r²SCAN gives Sr2RhPd3Sn4 [P-4m2] a resistivity times mean free path along worst axis of 38.0 ×10⁻¹⁶ Ω m².
r²SCAN gives La3NiGa3 [C2/m, no. 12] an electrons per atom (filled shells, Ga 4s) of 1.2, a band centre from the Fermi level (filled shells, Ga 4s) of -6.02 eV, an electrons per atom (filled shells, Ga 4p) of 2.2 and a band centre from the Fermi level (filled shells, Ga 4p) of -1.68 eV.